monoclinic Sn$_2$Ge$_2$SeTe$_3$(010) slab (Cm), 6.5 Å thick film by DFT (PBE) => electron affinity 4.2 eV
wurtzite SnC (P63mc), (11-20) surface, 10.7 Å film, hydrogen-capped by HSE06@PBE => electron affinity 2.2 eV
anatase HfO$_2$(001) slab, 13.2 Å thick film by HSE06@PBE => electron affinity 1.8 eV [lab value: HfO2 (phase not stated): electron affinity 2.5 eV]
InGaPAs (R3m), (11-20) surface, 8.3 Å film by DFT-LDA => electron affinity 4.3 eV
rhombohedral InGaO$_3$(0001) slab (R$\bar{3}$), 4.7 Å thick film by DFT-LDA => electron affinity 4.5 eV
orthorhombic CrTaO$_4$(010) slab (Cmmm), 6.6 Å thick film by DFT (PBE) => electron affinity 4.4 eV
NaCl-type LuN(001) slab, 11.8 Å thick film by r2SCAN meta-GGA => electron affinity 2.9 eV
monoclinic ordered Sn$_{0.5}$Ge$_{0.5}$S (P2$_1$/m), 2D slab, 2-layer stack by r2SCAN meta-GGA => electron affinity 3.8 eV
monoclinic BaSrF$_2$I$_2$(010) slab (P2$_1$/m), 6.8 Å thick film by DFT (PBE) => electron affinity 1.5 eV
tetragonal ZnI$_2$ (P4$_2$/nmc), 2D slab, 1 ML by DFT-LDA => electron affinity 3.3 eV
trigonal ordered Ga$_{0.5}$Al$_{0.5}$P(11$\bar{2}$0) slab (P3m1), 7.7 Å thick film by TPSS => electron affinity 3.9 eV
Bi2Sb2Se3Te3 (Cm), (010) surface, 6.3 Å film by DFT (PBE) => electron affinity 4.2 eV
CdO, (110)-oriented film, approximately 14 Å thick by DFT-LDA => electron affinity 5.8 eV
InGaAlN3 (P21), (001) surface, 9.8 Å film by r2SCAN meta-GGA => electron affinity 4.3 eV
GeBiSbTe4, 2D form by HSE06 hybrid DFT (remark: doubtful) => electron affinity 4.9 eV
orthorhombic PbHfS$_3$(010) slab (Pnma), 5.7 Å thick film by DFT (PBEsol) => electron affinity 4.2 eV
GaSb(110) slab, 4.4 Å thick film by DFT (PBE) => electron affinity 3.9 eV [lab value: electron affinity 4.06 eV (single crystal, (110) face, photoelectric threshold minus gap)]
rutile SnO$_2$(100) slab, 12.1 Å thick film by DFT (PBEsol) => electron affinity 6.7 eV [lab value: SnO2 (P42/mnm): electron affinity 5 eV]
monoclinic ordered PbSe$_{0.8}$Te$_{0.2}$(100) slab (C2/m), 12.6 Å thick film by r2SCAN meta-GGA => electron affinity 3.8 eV
rhombohedral CrBr$_3$, 2D slab, 3-layer stack by DFT (PBE) => electron affinity 4.7 eV
AlCl3, isolated sheet by HSE06@PBE => electron affinity 1.8 eV
rhombohedral Bi$_2$Se$_3$ (R$\bar{3}$m), 2D slab, 2-layer stack by PBE+D3 => electron affinity 5.1 eV
CdTe(110) slab, 6.9 Å thick film by DFT (PBEsol) => electron affinity 3.7 eV [lab value: CdTe (zinc blende, F-43m): electron affinity 4.3 eV]
ZnO(10$\bar{1}$0) slab, 5.7 Å thick film by DFT-LDA => electron affinity 4.8 eV [lab value: electron affinity 4.6 eV (single crystal, (10-10) face, sputtered and annealed, extrapolated to time zero after annealing, ARUPS)]